Crystal, Symmetry, Theory, Remark, Result
MoRh5, #65, r2SCAN, "metallic, and in good metals electrons carry most of the heat", "B/G ratio 1.79; longitudinal sound velocity 6.38 km/s; shear wave velocity 3.61 km/s; average elastic wave velocity v_m 4.02 km/s; Debye characteristic temperature 497 K; κ_L,min 1.3 W m-1 K-1"
Ba2NbO3N, #71, HSE06, -, theoretical energy gap 1.28 eV
CdGe2O5, #2, r2SCAN, -, "linear pressure coefficient of E_g 54.4 meV/GPa; theoretical derivative of the band gap with respect to ln V -6.68 eV; theoretical direct band gap deformation potential ∂E_g,dir/∂ln V -7.75 eV; bulk modulus −V(∂P/∂V) 123 GPa"
Sc5Si2Te2, #64, r2SCAN, -, theoretical E_g^SOC 0.00 eV
Hf4ZrMnSb2, #140, r2SCAN, -, average atomic basin volume of hafnium from Bader analysis 17.4 Å3; average atomic basin volume of zirconium from Bader analysis 17.8 Å3; average atomic basin volume of manganese from Bader analysis 19.6 Å3; average atomic basin volume of antimony from Bader analysis 29.9 Å3
C3H7CdCl2NO2, #33, r2SCAN+rVV10, -, valence-band separation E_v1 − E_v2 0.00 eV
K3Ce2ThSe6, #12, r2SCAN+rVV10, -, principal EFG component V_zz at the Th site 5.04 ×10²¹ V/m²; EFG asymmetry (Th) 0.01; magnitude of C_Q(Th) 379 MHz; highest ν_NQR(Th) 114 MHz
RbK2PuBr6, #14, r2SCAN+U, -, E_form -2.01 eV atom⁻¹
Li2HgO2, #139, r2SCAN, -, n(Hg 5d) per atom summed over filled states 9.6; DOS-weighted average of E − E_VBM over occupied Hg 5d states -7.20 eV; n(O 2p) per atom summed over filled states 5.2; DOS-weighted average of E − E_VBM over occupied O 2p states -1.93 eV
Hf6BP2, P-62m, r2SCAN, -, average atomic basin volume of hafnium from Bader analysis 16.0 Å3; average atomic basin volume of boron from Bader analysis 15.0 Å3; average atomic basin volume of phosphorus from Bader analysis 21.7 Å3
Ni3Zn3Ga, #166, r2SCAN, -, bulk modulus B_0 145 GPa
V3NiRu4, #139, r2SCAN, -, bulk modulus B_0 264 GPa
Hf5Co4Rh, #123, r2SCAN, -, bulk modulus B_0 159 GPa
Ba2AlH7, #15, r2SCAN with spin–orbit coupling, -, valence-band spin splitting 0.00 meV; valence-band spin-splitting coefficient α 0.00 eV Å; spin splitting of the conduction band 0.00 meV; spin-splitting coefficient α for conduction electrons 0.00 eV Å
CaZnSi, #194, r2SCAN, -, PDOS(E_F) of calcium 3d orbitals per eV per atom of Ca 0.32; PDOS(E_F) of zinc 3d orbitals per eV per atom of Zn 0.010; PDOS(E_F) of silicon 3p orbitals per eV per atom of Si 0.21
Sc6ReO12, #148, r2SCAN, -, average atomic basin volume of scandium from Bader analysis 8.5 Å3; average atomic basin volume of rhenium from Bader analysis 9.4 Å3; average atomic basin volume of oxygen from Bader analysis 12.9 Å3
Ba3In2Al2, C2/m, r2SCAN, -, average atomic basin volume of barium from Bader analysis 33.0 Å3; average atomic basin volume of indium from Bader analysis 47.5 Å3; average atomic basin volume of aluminum from Bader analysis 31.4 Å3
Rb2PuO4, I4/mmm, r2SCAN+U, -, n(O 2p) per atom summed over filled states 4.7; DOS-weighted average of E − E_VBM over occupied O 2p states -2.56 eV
zircon-type EuCrO4, -, r2SCAN, -, theoretical full band gap of the gapped spin channel 3.10 eV
KCuAm2Se4, Cmcm, r2SCAN+rVV10, -, magnetic moment at the Cu site -0.15 μ_B; magnetic moment at the Am site 6.04 μ_B
Ni4Rh2Cu3, #12, r2SCAN, -, nearest-neighbour bond length d(Ni–Cu) 2.47 Å; closest Ni–Ni contact distance 2.47 Å; nearest-neighbour bond length d(Ni–Rh) 2.52 Å; nearest-neighbour bond length d(Rh–Cu) 2.53 Å
LaMg5, #191, r2SCAN, -, average atomic basin volume of lanthanum from Bader analysis 31.6 Å3; average atomic basin volume of magnesium from Bader analysis 17.4 Å3
BiSnTaO6, #163, HSE06, -, theoretical energy gap 3.27 eV
Pb2Mn(BO3)2, C2/m, HSE06, -, theoretical smallest valence-to-conduction band separation at the same k-point 3.05 eV; theoretical E_g^SOC 2.71 eV